First-principles data

V_O with 2 added H near the a-Al$_{2}$O$_{3}$/a-SiO$_{2}$ interface, at a depth of 2.6 Å in amorphous Al$_{2}$O$_{3}$ from interface 1 by HSE06 hybrid DFT (remark: one site in one model; a metastable level; the passivant doesn't stay bonded at the defect; an unsure charge correction; this method missed its lab check) => trap energy E$_{T}$ − E$_{V}$ for the +4/+3 transition, with respect to the a-Al$_{2}$O$_{3}$ valence band 3.41 eV
missing Al atom near the interface of an Al$_{2}$O$_{3}$ film on Al$_{0.25}$Ga$_{0.75}$N(0001), in Al$_{0.25}$Ga$_{0.75}$N, 0.8 Å from interface 1 (Al$_{0.25}$Ga$_{0.75}$N (0001), Ga face, against Al$_{2}$O$_{3}$), 3 N + 1 O neighbours by HSE06 hybrid DFT (remark: one site in one model; the defect moves or rebonds away from this site; includes a wider rearrangement of the stack; not converged with the cell's size; this method missed its lab check) => trap energy E$_{T}$ − E$_{V}$ for the +3/+2 transition, with respect to the a-Al$_{2}$O$_{3}$ valence band 1.68 eV, depth of the (+3/+2) defect level below the conduction band edge of amorphous Al$_{2}$O$_{3}$ 3.76 eV